Crystal, Space group, Theory, Result
SnLaCsSe4, P2_1, r²SCAN+rVV10, volume 34 Å³/atom
Hg2CsBr5, I4/mcm, r²SCAN+rVV10, density 5.26 g/cm³; energy above competing phases 65 meV/atom; cohesive energy 2.09 eV/atom